HoB12H12 [C2/c] | r2SCAN shifted to the HSE06 gap (remark: 4f levels left out) | onset of direct absorption at 10 per μm 3.63 eV
BiCaFS₂ [P4/nmm, tetragonal] | r2SCAN shifted to the HSE06 gap + SOC | onset of direct absorption at 10 per μm 1.41 eV | direct absorption at 589 nm 43 per μm
AgBiCaF₆ [P4₂nm, tetragonal] | r2SCAN shifted to the HSE06 gap + SOC | onset of direct absorption at 10 per μm 5.72 eV
F₅K₂Mo [C2/c, monoclinic] | r2SCAN+U shifted to the HSE06 gap | onset of direct absorption at 10 per μm 5.14 eV